Simulation summary

| compound | space group | system | method | result |
|---|---|---|---|---|
| Ga6TeSe3S2 | Cm | - | PET-MAD-S 1.6+D3(BJ) (machine-learned potential) | volume per atom 24.4 Å³ per atom |
| S phase (Al2CuMg) | - | (001) slab, 3.6 Å slab | PW91 | D(E) averaged from about 0.2 eV below to about 0.2 eV above E_F 0.827 states/eV per atom |
| monoclinic As2Se3 | - | sheet, 2L | r²SCAN+D3(BJ) | cleavage energy 0.35 J/m2 |
| tetragonal NZr2 | P42/mnm | substitutional C impurity at the N site, 1/8 substitution | LDA | D(E) averaged from about 0.4 eV below to about 0.4 eV above E_F 0.554 states/eV per atom |